Computed values

Task: estimate the HSE result for neutral V_Zr in ZrAgCu (#187) (36 atoms per supercell).
Answer: density of states within about 0.4 eV of the Fermi level 0.565 states/eV per atom

Task: estimate the r²SCAN result for the (1 0 0) face of SrCu2AsSb (#129) (t_film = 6.6 Å).
Answer: surface energy 0.71 J/m2

Task: estimate the GGA-PBEsol result for ZrCuGe (#62).
Answer: density of states within about 0.4 eV of the Fermi level 0.442 states/eV per atom

Q: What does BEEF-vdW give for Si_C (next to 4 Ta and 2 W) in Ta2W3TiC6 (#99) (1 out of 24)?
A: The density of states within about 0.4 eV of the Fermi level is 0.389 states/eV per atom.

Q: What does r²SCAN give for O substituting for N (next to 2 Hf, 2 Ti and 2 V) in Hf2Ti3VN6 (Pm) (1 in 12) (remark: doubtful: two programs disagree under PBEsol)?
A: The density of states within about 0.4 eV of the Fermi level is 0.380 states/eV per atom, the net spin moment of the cell is 3.745 μB and the largest spin moment on one atom is 1.882 μB.

Q: What does optB88-vdW give for Ba3LiZn2Cd3Ga6 (#5) (remark: doubtful: it includes the strain energy of another functional's geometry)?
A: The formation energy is -0.41 eV/atom.

Task: estimate the r²SCAN result for Ca3Zn2As4 (#12).
Answer: formation energy -1.00 eV/atom

Q: What does r²SCAN give for a neutral O vacancy in Cs2TaOCl5 (I4mm) (36-atom cell)?
A: The mean outward shift of the defect site's first shell of neighbours is 0.504 Å and the largest shift of a host atom is 0.590 Å.